We ran PET-OMat-S (machine-learned potential) on YMnPdSi₂ (I4̄m2, no. 119) and found that its formation energy is -0.76 eV/atom.
When ordered Hf₀.₅Ti₀.₅Au (C2/m, no. 12) is calculated with HSE06 hybrid DFT, the formation energy is -0.50 eV/atom.
We ran r2SCAN meta-GGA on ordered Mg₀.₁₂₅Hg₀.₈₇₅S₀.₂₅Te₀.₇₅ (Pm, no. 6) and found that its formation energy is -0.31 eV/atom.
We ran PET-OMat-S (machine-learned potential) on La₂AuSb₄ (P4̄m2, no. 115) and found that its formation energy is -0.82 eV/atom.